DFT results

Task: estimate the GW (G0W0@PBE) result for 4H-SiC (under 5 GPa).
Answer: theoretical bandgap energy 3.08 eV
Experiment gives SiC (4H, P63mc) at ambient pressure a band gap of 3.1 eV (298 K).

Task: estimate the DFT (r2SCAN) result for TiTaNbC3 (I4mm) (-0.8% biaxial strain in the (001) plane).
Answer: electronic density of states near the Fermi level (within about 0.2 eV) 0.320 states/eV per atom, elastic strain energy 3.370 meV/atom and direction-averaged in-plane stress σ<sub>ip</sub> (positive for tension) -6.186 GPa

Q: What does LAK give for PtPdSi2 (P21/m)?
A: The electronic density of states near the Fermi level (within about 0.2 eV) is 0.220 states/eV per atom.

Q: What does vdW-DF2 give for TiNiCu (No. 107) (uniaxial strain ∥ [110]: +2%, transverse dimensions constant)?
A: The electronic density of states near the Fermi level (within about 0.2 eV) is 0.543 states/eV per atom, the Fermi-surface average of v<sub>F</sub> is 3.279 10⁵ m/s, the elastic strain energy is 4.500 meV/atom and the uniaxial stress (+ tensile, − compressive) is 5.100 GPa.